formula & system & theory & remark & In···O separation of the attacked centre and the leaving atom [Å] & interatomic distance from the attacked In center to the F of the reacting molecule [Å] & distance d(F–H) between the molecule's F and the H being transferred [Å] & leaving O–transferred H separation [Å] \\
\hline
amorphous phase of InGaZnO$_{4}$ & reaction In-O + HF → In-F + H-O of one molecule with one In-O bond, at one 2.2 Å bond picked for a low transition state, with the attacked In bonded to 5 O, and the leaving O to 2 Zn and 2 In at angles of 103°, 104° and 105° to the bond, in the product & r²SCAN+rVV10 & a learned potential made the glass; other bonds change too; the molecule falls apart with no barrier & 4.20 & 2.14 & 3.50 & 0.98 \\